| compound | symmetry | system | method | electron effective mass [m_e] |
|---|---|---|---|---|
| rhombohedral MgPb3Se2Te2 | R3m, No. 160 | (10-10) biaxial strain, ε_∥ = -3%, ε_⊥ = 0 | r²SCAN | 0.22 |
| orthorhombic Rb2Cu2STe | Amm2, No. 38 | - | MGGAC | 0.41 |
| cubic CsNa2P | Fm-3m, No. 225 | - | HSEsol | 0.33 |
| GeBi2Te4 | R-3m | - | rVV10 | 0.12 |